First-principles data

formula & space group & case & theory & remark & result \\
\hline
HZO (HfZrO$_{4}$) & Pc & vacancy on the O sublattice next to substitutional Y on the Zr site, O site, 1 Hf + 2 Zr neighbours at a mean 2.11 Å, net moment 1 μB at charge -2 and 0 μB at charge -3 & HISS & one charge is never the lowest (negative U); the pair isn't bound at some charges; the host also self-traps holes; such values missed their lab check & emission width at 0 K (hole capture at charge -3) 0.45 eV \\
4H-silicon carbide & P6$_{3}$mc & interstitial F next to substitutional Mg on the Si site, at a hexagonal (h) Si lattice site, total spin moment 1 μB in the -2 charge state and 0 μB in the -3 charge state & DD-r2SCAN & one charge is never the lowest (negative U); the pair isn't bound at some charges; such values missed their lab check & emission width at 0 K (hole capture at charge -3) 0.42 eV \\
monoclinic hafnium oxide & - & substitutional N on the O site next to substitutional N on the O site, 3-fold Hf-coordinated O site (mean distance 2.08 Å) and 3-fold Hf-coordinated O site (mean distance 2.08 Å), total magnetic moment 1 μB for q = +3 and 2 μB for q = +2, metastable configuration for q = +3 & HSE06 & it has rearranged away from the named sites; the spin is unsure; such values missed their lab check & emission width at 0 K (electron capture at charge +3) 0.58 eV \\